Calculated properties

HISS gives the $\mathrm{Cd_{Hf}}$ defect in monoclinic HfO$_2$ (net spin 0 μB at charge 0 and 1 μB at charge -1) (remark: a lower electronic state was found; one charge is never the lowest (negative U); one vibration describes it poorly; from an extrapolated curve; such barriers missed their lab check, and real ones can be far lower) a classical electron capture barrier at charge 0 from the configuration coordinate diagram of 0.00 eV and a Marcus barrier for conduction-band electron capture by the 0 charge state of 0.02 eV.